Calculated properties

## clean TiN(100) slab, surface Ti atom (bonded to 5 N, and to Cl of the adsorbate; level with the adsorbate-free surface's top heavy atom; one of 2 alike) beside the adsorbed product of the step TiCl4 → TiCl3* + Cl*, coverage 0.86 per nm²
PBEsol ΔSCF on r²SCAN+rVV10 geometries results
remark: its lab check passed, but had no case like this; not fully relaxed in its magnetic state; its calibration, in a metal, may not carry over; the product may have lower forms
Ti 2p3/2 BE (vs. E<sub>F</sub>, one-point calibration to experiment): 454.85 eV